First-principles data

Cu4LaSc (P6/mmm, No. 191), (10-10) face, thickness t = 14.6 Å by HISS (remark: doubtful: it includes the strain energy of another functional's geometry) -> surface energy 1.24 J/m²
Ru3CoAl4 (P4/mmm), neutral Ru vacancy (8-fold site), 32-atom cell by PBEsol+DMFT -> largest lasting moment of a d shell in the paramagnet 0.179 μB, largest instantaneous moment of a d shell 1.391 μB
Co6AlAgCu6 (Pm) by DFT-r2SCAN -> density of states within about 0.4 eV of the Fermi level 0.537 states/eV per atom, spin polarisation near the Fermi level -53.09 %, largest spin moment on one atom 1.993 μB
LaSSe2Yb (Cmc2_1, No. 36) by SOGGA -> hole mass (harmonic mean over directions) 0.499 m_e, shear modulus (Hill average) 28.24 GPa, Young's modulus (Hill average) 74.84 GPa, highest zone-centre vibration of the computed cell 267.8 cm⁻¹, energy of mixing from LaYbS3 and LaYbSe3 in the Cmcm structure 24.18 meV/atom, Poisson's ratio (Hill average) 0.325
Cu3Au-type Pt3V, Y substituting for vanadium (Y_{V}), 1 out of 8 by DFT-HSE06 -> density of states within about 0.4 eV of the Fermi level 0.452 states/eV per atom, spin polarisation near the Fermi level 34.18 %, largest spin moment on one atom 1.947 μB
Pt5PdCu6 (P2/m), Co substituting for Pt (next to 8 Cu and 4 Pt), 1 in 10 by PET-OMat-S (machine-learned potential) -> substitution energy 0.67 eV
In5Pd6Zn (C2/m, No. 12), (010) face, thickness t = 20.5 Å by DFT-HSE06 (remark: doubtful: it includes the strain energy of another functional's geometry) -> surface energy 0.88 J/m²
Ga3Al5P5As3 (Cm) by r²SCAN+SOC -> calculated widest gap near the Fermi level 1.683 eV, calculated gap between filled and empty levels 1.683 eV
CdPb4SSe3Te (Pm, No. 6) by DFT-r2SCAN -> hole mass (harmonic mean over directions) 0.264 m_e
PPd4 (I4_1/a, No. 88), (001) face, thickness t = 5.6 Å by PET-OMAD-S (machine-learned potential) -> surface energy 1.66 J/m²
Ge2NiTa6 (P-62m, No. 189) by PET-OMat-S (machine-learned potential) -> formation energy -0.26 eV per atom
BaGa (I4/mmm, No. 139), (100) face, thickness t = 7.3 Å by SevenNet-0 (machine-learned potential) -> surface energy 0.31 J/m²
HfZr2O (C2/c) by DFT-r2SCAN -> density 8.864 g/cm³, mean distance to the nearest neighbour 2.252 Å, lattice constant a 9.680 Å, lattice constant b 5.656 Å, lattice constant c 6.115 Å, β of the conventional cell 122.5 °
Al2CaPt3 (P6/mmm, No. 191) by DFT-PBEsol -> density of states within about 0.4 eV of the Fermi level 0.298 states/eV per atom
BRh6Zn5 (Immm, No. 71), (001) face, thickness t = 12.2 Å by DFT-HSE06 (remark: doubtful: it includes the strain energy of another functional's geometry) -> surface energy 1.66 J/m²
Sn4GeSSe9 (Cm) by r²SCAN+D3(BJ) -> formation energy -0.39 eV per atom
CNNb2Zr2 (P4mm, No. 99) by DFT-r2SCAN -> lattice constant a 3.151 Å, lattice constant c 9.159 Å
O5PdSe2 (C2/c, No. 15), Cu substituting for Pd (Cu_{Pd}), 1 out of 4 by DFT-HSE06 -> calculated widest gap near the Fermi level 2.937 eV, calculated gap between filled and empty levels 2.937 eV, net spin moment of the cell 1 μB, largest spin moment on one atom 0.730 μB
Al2O7Si2 (P2_1/c, No. 14) by DFT-PBEsol -> electron effective mass 0.42 electron masses
Ba3SeTe2 (P-3m1) by rev-vdW-DF2 -> electron effective mass 0.32 electron masses
BaCaSr2Te4 (P2/m, No. 10), Bi substituting for Te (Bi_{Te}) (next to 2 Ba, 1 Ca and 3 Sr), 1 out of 16 by DFT-r2SCAN -> substitution energy 2.91 eV
Nb3Ta8 (C2/m, No. 12), (110) face, thickness t = 4.4 Å by DFT-HSE06 -> density of states within about 0.2 eV of the Fermi level 0.812 states/eV per atom
FeGa6Y2 (Fm-3m, No. 225) by DFT-PBEsol -> volume 17.4 Å³ per atom
LiCaCoH6 (F-43m), (110) surface, 4.7 Å film by DFT (LDA) (remark: doubtful: it includes the strain energy of another functional's geometry) -> surface energy 0.65 J/m²